[HSE06] high-temperature clinoenstatite (MgSiO3) in C2/c: calculated VBM–CBM gap = 6.58 eV; vs measured: MgSiO3 (enstatite, Pbca): band gap = 8.8 eV (300 K, normal-incidence specular reflectance)
[DD-RSH-CAM with spin-orbit coupling] YSGG (YSGG): calculated VBM–CBM gap = 6.95 eV
[r2SCAN] Sr3MoO6 in R-3, #148: calculated VBM–CBM gap = 2.90 eV
[HSE06] Al11O15N in P1: calculated VBM–CBM gap = 5.96 eV
[DD-r2SCANH with spin-orbit coupling] M-LiTa3O8: calculated VBM–CBM gap = 5.69 eV
[HSE06] MgSn2O5 in Cmcm, #63: calculated VBM–CBM gap = 3.67 eV
[DD-r2SCANH with spin-orbit coupling] Hg2ZnS3 in Cmc21, #36: calculated VBM–CBM gap = 1.36 eV
[HSE06] Ca4YO(BO3)3 in Cm: calculated VBM–CBM gap = 6.33 eV
[HSE06] AgIn2AsSe2 in I-4m2, #119: calculated VBM–CBM gap = 0.54 eV
[r2SCANh] Ba4Ta2O9 in P-6, #174: calculated VBM–CBM gap = 4.89 eV
[HSE06] double perovskite Ba2NiMoO6 in Fm-3m, #225: calculated VBM–CBM gap = 3.59 eV
[HSE06] ordered AgGaTe0.5Se1.5 in C2, #5: calculated VBM–CBM gap = 1.32 eV
[HSE06] MoTeSe in P63mc, #186: calculated VBM–CBM gap = 1.15 eV
[r2SCAN] Pt8Si2B in C2/m, #12: calculated VBM–CBM gap = 0.00 eV
[DD-r2SCANH] Sm3AuO6 in P-1, #2 (remark: 4f levels left out): calculated VBM–CBM gap = 4.11 eV
[HSE06] La5Os2O12 in C2/m: calculated VBM–CBM gap = 1.25 eV